Computed values

Calculations on the reaction [C8H11O2Si]* + Ru(tmm)(CO)3 → [C8H11O2Si]Ru(tmm)(CO)2* + CO (Ru(tmm)(CO)3 = tricarbonyl(trimethylenemethane)ruthenium) at a full inhibitor layer of trimethoxy(phenyl)silane (bound by SiPh(OMe)3 + H* → SiC8H11O2* + CH4O; 2.1 per nm²) on amorphous SiO₂ with 4.1 OH/nm² (1.45 nm² periodic slab, gas held at 10 Pa) with transition-state theory on HSE06-D3(BJ)//r²SCAN+rVV10 (remark: not checked against measurements; an unconfirmed saddle; one patch of a glass that a learned potential made; the slab has a lower form; with estimated vibrations) yield an Arrhenius activation energy Ea with the adsorbed state as initial state, T = 250 °C of 1.83 eV, a base-10 logarithm of the unimolecular rate constant from the adsorbed state in s⁻¹ at 250 °C of -5.7, a log10 of the rate constant of the reverse reaction in s⁻¹ at 250 °C of 10.3 and a log10 of the reactive sticking coefficient at 250 °C of -17.7. With transition-state theory on r²SCAN+rVV10, we obtain for the reaction MoF5* + H2 → MoHF4* + HF on amorphous Si3N4 with 4.3 NH2 and 4.3 NH per nm², carrying the product of N-H* + MoF6 → N-MoF5* + HF (1.16 nm² cell, gas at 10 Pa) (remark: not checked against measurements; its edge-sharing tetrahedra may be unusually reactive; one patch of a glass that a learned potential made; the precursor's own reaction is doubtful; the saddle may be that of another motion; the slab has a lower form) an Arrhenius activation energy Ea with the adsorbed state as initial state, T = 250 °C of 0.98 eV, a log10(ν / s⁻¹) of the reaction out of the adsorbed state at 250 °C of 9.2, a base-10 logarithm of the unimolecular rate constant from the adsorbed state in s⁻¹ at 250 °C of -0.2, a log10 of the rate constant of the reverse reaction in s⁻¹ at 250 °C of 11.9 and a log10 of the reactive sticking coefficient at 250 °C of -15.2.